* O4 Ti3 (C2/m): r2SCAN+U largest site-resolved magnetic moment 0.92 μ_B, spontaneous magnetization 0.00 T, min(E_non-FM) − E_FM -104 meV per magnetic atom
* LiMnN2 (I-42d), (110) surface: r2SCAN meta-GGA surface energy 1.4 J m-2
* wurtzite BeTe (P63mc): HSEsol theoretical energy gap 2.8 eV; vs measured: BeTe (zinc blende, F-43m): band gap 2.8 eV (300 K, indirect, optical reflection)
* NaCl-type lutetium monobismuthide: r2SCAN+rVV10 G 41 GPa, Young's modulus (Y) 101 GPa
* CaCdF4 (I41/amd): HSE06 hybrid DFT theoretical minimum direct energy gap 6.58 eV
* Ge2 Te3 Tl1 (P-31m): HSE06 hybrid DFT theoretical energy gap 0.0 eV
* B2 Fe1 Ni1 (Pmc21), double counting: fixed, bands: r2scan, kelvin: 600: r2SCAN+DMFT at 600 K with a fixed double counting, paramagnetic, with an assumed rate for phonons ρ(T = 600 K) calculated within DMFT 211 μΩ·cm
* Bi1 Cs1 Sn1 (P-4m2): r2SCAN meta-GGA E_f -0.4 eV atom⁻¹
* Ag2Cd2GaAsTe6 (Cm), (110) surface: r2SCAN meta-GGA surface energy 0.2 J m-2
* Zn2BeO3 (Cmc21): HSE06+D3 net magnetization 0.0 Bohr magnetons per atom
* AgCu4Ta3O12 (P-1): r2SCAN+U largest site-resolved magnetic moment 0.75 μ_B, spontaneous magnetization 0.00 T, min(E_non-FM) − E_FM -4 meV per magnetic atom
* (116) chalcopyrite cadmium germanium diarsenide surface: r2SCAN meta-GGA surface energy 0.6 J m-2